First-principles data

hexagonal La2O3 (P-3m1), Hf on La's site next to a vacancy of O, charge +1, on the O site with 6 La at 2.73 Å by r2SCAN (remark: such values missed their lab check, which had only other elements) → initial-state ΔBE(La 3d) vs. defect-free crystal (single atom at r = 4.9 Å from defect center) 0.28 eV, initial-state ΔBE(La 3d) vs. defect-free crystal (single atom at r = 5.0 Å from defect center) 0.19 eV